[PET-OMat-S (machine-learned potential)] tetragonal Fe8Co2SnSi [I4/mmm]: formation energy = 0.01 eV/atom
[DFT-r2SCAN] K2Ag2Cd2SeS3 [P1]: formation energy = -0.81 eV/atom
[DFT-r2SCAN] tetragonal LiCu2Sb2 [I4/mmm]: formation energy = -0.10 eV/atom
[DFT (LDA)] rhombohedral InAlO3 [R3m] (remark: doubtful: it includes the strain energy of another functional's geometry): formation energy = -2.60 eV/atom
[DFT-HSE06] tetragonal BaMgAg2Si [I-4m2]: formation energy = -0.15 eV/atom
[WC] orthorhombic SrLaCu4Si4 [Cmmm] (remark: doubtful: it includes the strain energy of another functional's geometry): formation energy = -0.51 eV/atom
[DFT-r2SCAN] monoclinic BeZnCd4S6 [Cm]: formation energy = -0.91 eV/atom
[mBEEF] orthorhombic MgZnPtO4 [Imma]: formation energy = -1.67 eV/atom
[PET-OMAD-S (machine-learned potential)] rhombohedral CaPd2Sb [R-3m]: formation energy = -0.75 eV/atom
[OFR2] monoclinic TaWAl2 [Pm]: formation energy = -0.16 eV/atom
[TM] tetragonal aluminum monoxycarbide [P-4m2]: formation energy = -1.28 eV/atom
[DFT-HSE06] Ta3Pt4Cu [Pmmm]: formation energy = -0.59 eV/atom